First-principles data

Formula	Symmetry	Case	Method	Computed band gap [eV]
SrMgAuAg (11-20)	R3m	slab thickness = 9.4 Å	DFT-HSE06	0.00